Calculated properties

optB86b-vdW run on W₂Co₂TiHf (Imm2) (remark: doubtful: it includes the strain energy of another functional's geometry) finished: ΔEf = -0.13 eV/atom
DFT-PBEsol run on TaTiMo2P4 (Pmm2) finished: ΔEf = -0.95 eV/atom
PET-OMat-S (machine-learned potential) run on CuAu₅ (P4/mmm) finished: ΔEf = -0.03 eV/atom
DFT (r2SCAN) run on ZnIr₂Ge (P4/mmm) finished: ΔEf = -0.17 eV/atom
r2SCAN+D3(BJ)-ATM run on BaSrCaF6 (Imm2) finished: ΔEf = -4.22 eV/atom
optB88-vdW run on V₃ZrC₄ (Pm-3m) finished: ΔEf = -0.50 eV/atom
rev-vdW-DF2 run on Y3Au2Si (P4/mmm) (remark: doubtful: it includes the strain energy of another functional's geometry) finished: ΔEf = -0.80 eV/atom
DFT-PBEsol run on NiRhAl₄ (I422) finished: ΔEf = -0.57 eV/atom
optB88-vdW run on HfSiC2 (Pmn21) (remark: doubtful: it includes the strain energy of another functional's geometry) finished: ΔEf = -0.30 eV/atom
DFT-PBEsol run on Sc3TiIr4 (P4/mmm) finished: ΔEf = -0.95 eV/atom
hybrid DFT (HSE06) run on Nb3WSn2 (Amm2) finished: ΔEf = -0.07 eV/atom
vdW-DF-cx run on Pd₂CuV (I-4m2) (remark: doubtful: it includes the strain energy of another functional's geometry) finished: ΔEf = -0.16 eV/atom
rev-vdW-DF2 run on Sn₃Si₆C (Imm2) finished: ΔEf = 0.40 eV/atom
hybrid DFT (HSE06) run on Ag₂ScMg (Fm-3m) finished: ΔEf = -0.27 eV/atom
SevenNet-0 (machine-learned potential) run on BaSr2CaO4 (P4/mmm) finished: ΔEf = -2.66 eV/atom
DFT (LDA) run on AgCuAl2Te4 (I-42m) finished: ΔEf = -0.31 eV/atom
hybrid DFT (HSE06) run on AuHf₄C₂P (P-6m2) finished: ΔEf = -0.99 eV/atom
DFT-PBEsol run on Ir₆Hf₃InMg₂ (Immm) finished: ΔEf = -0.71 eV/atom
PET-OMAD-S (machine-learned potential) run on AuPdSc₂ (P4/mmm) finished: ΔEf = -0.86 eV/atom
SCAN run on GaVO₄ (gallium orthovanadate) (I-4) (remark: doubtful: it includes the strain energy of another functional's geometry) finished: ΔEf = -2.32 eV/atom
DFT-PBEsol run on CdSc2ZrO (P4/mmm) finished: ΔEf = -1.39 eV/atom
hybrid DFT (HSE06) run on VRuRhPt (Pmmm) (remark: doubtful: it includes the strain energy of another functional's geometry) finished: ΔEf = -0.48 eV/atom
SCAN+rVV10 run on ScZr2Ga6 (P6/mmm) (remark: doubtful: it includes the strain energy of another functional's geometry) finished: ΔEf = -0.65 eV/atom
MS2 run on CdCaRb₂As₂ (P-4m2) (remark: doubtful: it includes the strain energy of another functional's geometry) finished: ΔEf = -0.69 eV/atom
vdW-DF-cx run on ScRbO₂ (P4/nmm) finished: ΔEf = -2.99 eV/atom
hybrid DFT (HSE06) run on Ga2AlBSb4 (P-42m) (remark: doubtful: it includes the strain energy of another functional's geometry) finished: ΔEf = -0.01 eV/atom
RPA@r2SCAN run on Zn₂SrP₂ (P-3m1) finished: ΔEf = -0.83 eV/atom
RPA@r2SCAN run on CaO2 (Cmcm) finished: ΔEf = -2.14 eV/atom [measured: CaO2 (CaC2 type, I4/mmm): formation enthalpy = -157.5 kcal/mol (298 K)]
DFT (r2SCAN) run on HfZrGe (P4/nmm) finished: ΔEf = -0.68 eV/atom
r2SCAN+D3(BJ)-ATM run on AgNa₃Br₃I (Cm) (remark: doubtful: it includes the strain energy of another functional's geometry) finished: ΔEf = -1.45 eV/atom
MACE-MPA-0 (machine-learned potential) run on Ag₄RuTi₃ (P4/mmm) finished: ΔEf = -0.11 eV/atom
DFT (LDA) run on LuKCs₂Cl₆ (Fm-3m) (remark: doubtful: it includes the strain energy of another functional's geometry) finished: ΔEf = -2.30 eV/atom